Simulation summary

compound	case	functional	remark	Si 2p XPS chemical shift from the mean binding energy in the defect-free 4H-SiC interior [eV]
SiO2 on the polar faces of 4H-SiC	Si atom (bonded to 3 C at 1.90 to 1.96 Å and 1 Si at 2.49 Å; 1.9 Å from the defect's centre; 6.4 Å into the 4H-SiC from the interface at the C face (000-1) of 4H-SiC) at a C vacancy (charge -2; 6.4 Å into the 4H-SiC from the interface at the Si face (0001) of 4H-SiC) in a stack	HSE06 ΔSCF	atoms' shifts narrowly missed their lab check; one small model of the interface; the frozen core made Si's shifts 12% too large in test molecules	-1.76